Calculated properties

* amorphous InGaZnO4 generated with a cooling rate of 270 K/ps, O atom (bonded to 1 In and 3 Zn; to 2 In and 2 Zn without the defect; 3.21 Å from the defect) at an O vacancy holding two H (charge 0; as two H on metals; the missing O was bonded to 1 In, 1 Ga and 2 Zn; nearest metals Ga at 1.9 Å, Zn at 2.1 Å, Zn at 3.1 Å, In at 3.3 Å and In at 3.4 Å): LAK on r2SCAN geometries (remark: such values missed their lab check; a learned potential made the glass; includes a lasting rearrangement of the glass) nuclear quadrupole coupling constant C_Q of ¹⁷O 1.75 MHz